Calculated properties

TiTaCr4 (space group F-43m)
functional: WC
DOS near EF (about ±0.4 eV): 0.790 states/eV per atom